With LAK on r2SCAN geometries, we obtain for a Ga atom (bonded to 4 O; 3.37 Å from the defect) at interstitial H (charge -1; as H on metal; nearest metals In at 1.8 Å, In at 2.8 Å, Zn at 3.1 Å, Ga at 3.1 Å and Zn at 3.3 Å) in a-InGaZnO4 cooled at a rate of 270 × 10¹² K/s (remark: such values missed their lab check; a learned potential made the glass; usually not the lowest form at this charge) a quadrupole coupling C_Q of ⁷¹Ga of -21.5 MHz.